HSE06 hybrid DFT run on N-decorated O vacancy near the interface of amorphous SiO₂ on amorphous InGaZnO₄ (interface model 2), distance from interface 1 into the amorphous InGaZnO₄: 2.3 Å (remark: one site in one model; a metastable level; the glass itself may hold the carrier; includes a wider rearrangement of the stack; this method missed its lab check) finished: +1/0 CTL referenced to the VBM of amorphous InGaZnO₄ = 2.33 eV
r2SCAN meta-GGA run on O vacancy with added S near the amorphous Al₂O₃/amorphous InGaZnO₄ interface, distance from interface 1 into the amorphous Al₂O₃: 0.6 Å (remark: one site in one model; a metastable level in HSE06; the passivant doesn't stay bonded at the defect; includes a wider rearrangement of the stack; its depth differs with its charge; the same calculation in HSE06 missed its lab check) finished: +4/+3 CTL referenced to the VBM of amorphous InGaZnO₄ = 1.49 eV